As$_2$Se$_2$S (space group R-3m, no. 166), holes by r2SCAN + spin-orbit coupling (remark: The undoped crystal's own electrons and holes change the coefficient by 10 μV/K or more up to 10¹⁸ per cm³ at 600 K and up to 10¹⁹ at 900 K, and the second set's often at heavier doping and lower temperature too. Those values hang on the gap, and on giving electrons and holes the same relaxation time. r2SCAN usually makes a gap too narrow. HSE06 gives these bands a gap of 0.80 eV) => maximum power factor divided by relaxation time at 300 K 26 ×10¹⁰ W/(m K² s), maximum power factor divided by relaxation time at 600 K 64 ×10¹⁰ W/(m K² s), maximum power factor divided by relaxation time at 900 K 96 ×10¹⁰ W/(m K² s)